Simulation summary

Task: estimate the HSE06 result for substitutional Sn on the Al site (Sn_Al) in Mo₃Co₃Al₂ [R32, rhombohedral] (substitution level 1/8).
Answer: substitutional energy 1.11 eV

Q: What does r2SCAN give for the Ag₅Cu₄ (101) surface [I4/mmm, tetragonal] (film 11.3 angstroms in thickness)?
A: The average distance from each atom to its closest neighbor is 2.612 Å, the geometric slab thickness excluding atomic radii is 11.06 Å and the shortest interatomic contact is 2.392 Å.

Task: estimate the HSE06 result for substitutional Se on the S site (Se_S) (site 2 of 3) in a sheet of ordered WS₁.₅Te₀.₅ (dopant: Se, 4.17%).
Answer: geometric thickness (center to center of the outermost atoms) 3.493 Å, mean dopant-site bond length (CN = 3) 2.520 Å and relative variation of the area per atom 0.276 %

Task: estimate the r2SCAN result for a neutral C interstitial defect (Cᵢ) in La₃Ag₅Zn₆ [C2/m, monoclinic] (28-atom host supercell, chemical potentials taken from the elemental phases).
Answer: defect formation enthalpy ΔH_f 1.84 eV

Q: What does r2SCAN give for a (101) slab of PtGaSi (thickness ≈ 10 Å, indices referred to the ordered cell, In substituted for the outermost Ga) (remark: doubtful)?
A: The density of states within about 0.2 eV of the Fermi energy is 0.434 states/eV per atom.

Task: estimate the HSE12s result for an ultrathin sheet of W₂Mo₃S₂Se₈ [Cm, monoclinic] (thickness 1 layer).
Answer: calculated minimum vertical band gap 1.852 eV and hole eff. mass (directional harmonic avg.) 0.451 m_e

Task: estimate the r2SCAN+rVV10 result for Pt7Ni [Fm-3m].
Answer: density of states within about 0.4 eV of the Fermi energy 1.254 states/eV per atom, near-E_F spin polarization -28.87 % and highest spin moment of any atom 1.119 μ_B

Q: What does HISS give for BeZn4S5 [R3m]?
A: The average electron effective mass is 0.23 m_e.

Task: estimate the LDA result for the CoCu₃Al (110) surface [I4mm, tetragonal] (film 7.5 angstroms in thickness).
Answer: magnetization M 0.31 μB/atom

Q: What does optPBE-vdW give for the neutral Cu vacancy (V_Cu) (next to 1 Ca, 12 Cu and 1 Si) in CaCu₁₁Si [P1̄, triclinic] (26-atom simulation cell)?
A: The density of states within about 0.4 eV of the Fermi energy is 0.323 states/eV per atom.

Task: estimate the r2SCAN+rVV10 result for the neutral F vacancy (V_F) (3-fold site) in Ba₂CuF₆ [Cmce, orthorhombic] (36-atom host supercell, chemical potentials taken from the elemental phases) (remark: doubtful: it includes the strain energy of another functional's geometry).
Answer: defect formation enthalpy ΔH_f 4.21 eV

Task: estimate the BEEF-vdW result for Sr2NiCu [R3m] (remark: doubtful: it includes the strain energy of another functional's geometry).
Answer: ΔE_f -0.12 eV per atom